Computed values

[LDA+SOC] hexagonal U2Hf [P6/mmm]: elastic constant C13 = 45.47 GPa, elastic constant C33 = 293.4 GPa, elastic constant C44 = 116.1 GPa, Poisson's ratio (Hill average) = 0.188, longitudinal speed of sound in a polycrystal = 3.845 km/s, transverse speed of sound in a polycrystal = 2.384 km/s
[BEEF-vdW] tetragonal MgAg2TiSe4 [I-4]: elastic constant C13 = 37.21 GPa, elastic constant C33 = 50.20 GPa, elastic constant C44 = 12.57 GPa, Poisson's ratio (Hill average) = 0.387, longitudinal speed of sound in a polycrystal = 3.490 km/s, transverse speed of sound in a polycrystal = 1.500 km/s
[r²SCAN] K2Mg2SbBi [P4mm]: elastic constant C13 = 13.45 GPa, elastic constant C33 = 36.54 GPa, elastic constant C44 = 11.26 GPa, Poisson's ratio (Hill average) = 0.236, longitudinal speed of sound in a polycrystal = 3.386 km/s, transverse speed of sound in a polycrystal = 1.991 km/s
[LDA] hexagonal TaP [P63/mmc]: elastic constant C13 = 31.38 GPa, elastic constant C33 = 484.6 GPa, elastic constant C44 = 28.36 GPa, Poisson's ratio (Hill average) = 0.389
[PBEsol] AlB2-type VB2 [P6/mmm]: elastic constant C13 = 134.9 GPa, elastic constant C33 = 510.3 GPa, elastic constant C44 = 242.2 GPa, Poisson's ratio (Hill average) = 0.168, longitudinal speed of sound in a polycrystal = 11.06 km/s, transverse speed of sound in a polycrystal = 6.987 km/s
[r²SCAN] TlSbF6 [R-3]: elastic constant C13 = 9.62 GPa, elastic constant C33 = 40.84 GPa, elastic constant C44 = 5.07 GPa, Poisson's ratio (Hill average) = 0.305, longitudinal speed of sound in a polycrystal = 2.461 km/s, transverse speed of sound in a polycrystal = 1.303 km/s
[PBEsol] Sr2MgSe3 [P-3m1]: elastic constant C13 = 34.33 GPa, elastic constant C33 = 86.04 GPa, elastic constant C44 = 35.45 GPa, Poisson's ratio (Hill average) = 0.264, longitudinal speed of sound in a polycrystal = 4.402 km/s, transverse speed of sound in a polycrystal = 2.494 km/s
[LDA] rhombohedral SrPbSSe [R3m]: elastic constant C13 = 44.39 GPa, elastic constant C33 = 86.18 GPa, elastic constant C44 = 48.48 GPa, Poisson's ratio (Hill average) = 0.264, longitudinal speed of sound in a polycrystal = 4.031 km/s, transverse speed of sound in a polycrystal = 2.282 km/s
[PBEsol] tetragonal MnCo5Ga4 [P4/mmm]: elastic constant C13 = 174.0 GPa, elastic constant C33 = 261.4 GPa, elastic constant C44 = 128.3 GPa, largest spin moment on one atom = 2.783 μB, Poisson's ratio (Hill average) = 0.313, longitudinal speed of sound in a polycrystal = 5.867 km/s
[r²SCAN] trigonal Cs2YScSe4 [P-3m1]: elastic constant C13 = 22.61 GPa, elastic constant C33 = 81.07 GPa, elastic constant C44 = 23.59 GPa, Poisson's ratio (Hill average) = 0.251, longitudinal speed of sound in a polycrystal = 3.869 km/s, transverse speed of sound in a polycrystal = 2.231 km/s
[HSE06] tetragonal FePdAl2 [P4/mmm]: elastic constant C13 = 112.0 GPa, elastic constant C33 = 323.0 GPa, elastic constant C44 = 110.9 GPa, Poisson's ratio (Hill average) = 0.257, longitudinal speed of sound in a polycrystal = 6.791 km/s, transverse speed of sound in a polycrystal = 3.883 km/s
[r²SCAN] trigonal YSc4AlN6 [P3m1]: elastic constant C13 = 92.77 GPa, elastic constant C33 = 451.9 GPa, elastic constant C44 = 141.9 GPa, Poisson's ratio (Hill average) = 0.218, longitudinal speed of sound in a polycrystal = 9.334 km/s, transverse speed of sound in a polycrystal = 5.602 km/s
[LDA] KIrS2 [P-3m1]: elastic constant C13 = 44.56 GPa, elastic constant C33 = 120.3 GPa, elastic constant C44 = 35.42 GPa, Poisson's ratio (Hill average) = 0.275, longitudinal speed of sound in a polycrystal = 4.765 km/s, transverse speed of sound in a polycrystal = 2.653 km/s
[PBEsol] tetragonal CsHI2 [I4/mcm]: elastic constant C13 = 6.36 GPa, elastic constant C33 = 11.19 GPa, elastic constant C44 = 4.20 GPa, Poisson's ratio (Hill average) = 0.294, longitudinal speed of sound in a polycrystal = 1.936 km/s, transverse speed of sound in a polycrystal = 1.045 km/s
[r²SCAN] tetragonal Ca4SbS2Cl [I4/mmm]: elastic constant C13 = 17.96 GPa, elastic constant C33 = 92.51 GPa, elastic constant C44 = 25.43 GPa, Poisson's ratio (Hill average) = 0.223, longitudinal speed of sound in a polycrystal = 5.412 km/s, transverse speed of sound in a polycrystal = 3.233 km/s
[PBEsol] tetragonal RhNi4 [I4/mmm]: elastic constant C13 = 189.5 GPa, elastic constant C33 = 297.1 GPa, elastic constant C44 = 154.9 GPa, largest spin moment on one atom = 0.665 μB, orbital moment of the most magnetic element = 0.051 μB, Poisson's ratio (Hill average) = 0.296